First-principles data

V6La3SrLi4O18 in P4/mmm, (102) surface by r2SCAN -> surface energy γ 1.26 J/m2
chalcopyrite ZnGeSb2, (116) surface by r2SCAN+rVV10 -> surface energy γ 0.70 J/m2
HgSe (mercury selenide) in Pnma, (010) surface by r2SCAN+rVV10 -> surface energy γ 0.22 J/m2
WSi2B2 in Aea2, (111) surface by r2SCAN (remark: may be polar) -> surface energy γ 2.08 J/m2
Sn3Co8Sc5 in Pm-3m, (100) surface by r2SCAN -> surface energy γ 1.77 J/m2
ZnGe2(NH3)2(CH3)2S4 in I212121, (011) surface by r2SCAN (remark: may be polar) -> surface energy γ 0.25 J/m2
ordered Sc0.25In0.75N in P63mc, (10-10) surface by r2SCAN -> surface energy γ 1.45 J/m2
Sr3NiPd8 in P-6m2, (10-10) surface by PBEsol -> surface energy γ 1.24 J/m2
BeAl2O4 (beryllium aluminate) in Fd-3m, (210) surface by r2SCAN -> surface energy γ 2.06 J/m2
Fr2Nd2MgCdPo6 in P3m1, (11-21) surface by r2SCAN+rVV10 -> surface energy γ 0.44 J/m2
PtPdNi4 in P4/mmm, (100) surface by r2SCAN -> surface energy γ 2.18 J/m2
Tl2W2O7 in P-1, (1-10) surface by r2SCAN (remark: perhaps lowered by a distortion) -> surface energy γ 0.22 J/m2
TcW4 in P42/mmc, (001) surface by r2SCAN -> surface energy γ 3.38 J/m2
Mn8Pr4GeSi3C4 in Pm, (110) surface by r2SCAN -> surface energy γ 1.30 J/m2
MnSiO3 (manganese metasilicate) in R-3, (10-10) surface by r2SCAN+U -> surface energy γ 1.00 J/m2
MnVLu2C3 in Cm, (31-1) surface by r2SCAN -> surface energy γ 1.53 J/m2
Mo3Fe2LiN6 in Cmcm, (010) surface by PBEsol -> surface energy γ 2.35 J/m2
A15 GaNb3, (321) surface by r2SCAN -> surface energy γ 2.16 J/m2
LiNi2Fe3O4(BO3)2 in Pbam, (111) surface by r2SCAN+U -> surface energy γ 1.17 J/m2
Nb3Ni2Si3 in Cmcm, (001) surface, no spin by r2SCAN -> surface energy γ 2.46 J/m2
ScAgS2 in I41md, (101) surface by r2SCAN -> surface energy γ 0.38 J/m2
Co5Si3 in P63/mcm, (11-22) surface by r2SCAN -> surface energy γ 1.84 J/m2
SnAuCu5Ge in Pmm2, (201) surface by r2SCAN -> surface energy γ 0.93 J/m2
anti-Ruddlesden–Popper Ca4As2O, (001) surface by r2SCAN+rVV10 -> surface energy γ 0.74 J/m2
Li4Pm2TlAl in R-3m, (01-18) surface by r2SCAN -> surface energy γ 0.94 J/m2
NbMn2Sb in I4/mmm, (211) surface by r2SCAN -> surface energy γ 1.05 J/m2
Cr4CuGdS8 in F-43m, (311) surface by r2SCAN (remark: may be polar) -> surface energy γ 0.71 J/m2
Pd3Ni2 in I4/mmm, (100) surface by r2SCAN -> surface energy γ 1.57 J/m2
allabogdanite (Fe2P) in Pnma, (210) surface by r2SCAN -> surface energy γ 1.61 J/m2
CuPt-type GaSb0.5As0.5, (01-18) surface by r2SCAN+rVV10 -> surface energy γ 0.72 J/m2
Mg4La3Sb5O21 in P1, (010) surface by r2SCAN+U -> surface energy γ 1.32 J/m2
Co4Mn2Si in R-3m, (10-11) surface by r2SCAN -> surface energy γ 2.07 J/m2